{"formula": "KNaLi2Te2", "sg": "Pmma", "case": "(110) surface, 7.0 Å film", "xc": "PBE+D3(BJ)", "ionization potential [eV]": 4.42}